DFT results

| Crystal | Symmetry | System | Theory | Result |
|---|---|---|---|---|
| Nb$_{4}$WSe$_{10}$ | R3m, No. 160 | +1.5% biaxial strain in the (0001) plane | r2SCAN+rVV10 | DOS within ~0.4 eV of E$_{F}$ 0.593 states/eV per atom; E$_{strain}$ 5.942 meV atom⁻¹; average in-plane stress (tensile positive) 2.956 GPa |
| LuCu$_{2}$O$_{4}$ | I4$_{1}$/a, No. 88 | - | DFT-r2SCAN | net spin moment 0.14 Bohr magnetons per atom |
| K3SeF | Pm-3m | - | SCAN | volume 26.0 Å3/atom |
| ordered NbMo$_{0.5}$W$_{0.5}$S$_{3}$Se | P1, No. 1 | -1% biaxial strain in the (001) plane | GFN1-xTB (tight binding) | DOS within ~0.4 eV of E$_{F}$ 0.569 states/eV per atom; E$_{strain}$ 0.463 meV atom⁻¹; average in-plane stress (tensile positive) -1.149 GPa |